rev-vdW-DF2 gives the saddle point for H diffusing into stepped Rh(211) (15.5 hydrogen adatoms per square nanometer (11 per cell), all left on the surface but the most weakly bound, which is between its best surface site and its best buried site no deeper than 2.15 Å) a magnitude of the largest host-atom displacement from all H in the simulation cell of 0.20 Å and an elastic energy stored in the cell's host lattice by all its hydrogen atoms of 0.51 eV.